DFT results

Q: What does SevenNet-l3i5 (machine-learned potential) give for BaCaHf2O6 [P4/mmm]?
A: The formation energy is -3.3 eV per atom.

Q: What does DFT-PBEsol give for SnSi₁₃ [R3]?
A: The formation energy is 0.0 eV per atom.

Task: estimate the PW91 result for K₄SnTe₄ [P4̄3m].
Answer: formation energy -0.8 eV per atom

Task: estimate the PBE+D3(BJ) result for TiPtSe₂Te₂ [Pm].
Answer: formation energy -0.6 eV per atom

Q: What does DFT-PBE give for HfZr₂TiS₈ [P4̄m2]?
A: The formation energy is -1.2 eV per atom.

Q: What does PET-OMat-S (machine-learned potential) give for CoPdSi₂ [P2₁]?
A: The formation energy is -0.4 eV per atom.

Q: What does DFT-r2SCAN give for ferroelectric LiNbO₃ [R3c] (initialized in the R3c phase)?
A: The formation energy is -2.8 eV per atom.
When it is measured, the formation enthalpy is -1365.2 kJ/mol, or -2.8299 eV/atom (hexagonal, 298 K).

Q: What does DFT-PBEsol give for Ba₂SrPb₃O₉ [Pm]?
A: The formation energy is -1.7 eV per atom.

Task: estimate the MACE-MPA-0 (machine-learned potential) result for YAlTaNbO₈ [P2].
Answer: formation energy -3.1 eV per atom

Task: estimate the PBE+D3(BJ) result for ReSeTe [P6₃mc].
Answer: formation energy 0.1 eV per atom

Task: estimate the DFT-PBE result for HfPtSi [Pnma] (remark: doubtful: it includes the strain energy of another functional's geometry).
Answer: formation energy -1.1 eV per atom

Task: estimate the DFT-PBEsol result for HfMoN2 [P-3m1].
Answer: formation energy -1.1 eV per atom